Q: What does r²SCAN+rVV10 on rescaled PBEsol geometries give for the (3 -1 1)-oriented surface of Ni (space group Fm-3m) (unreconstructed, vicinal to (100)) (remark: not checked against measurements)?
A: The E_vac − E_F is 4.61 eV.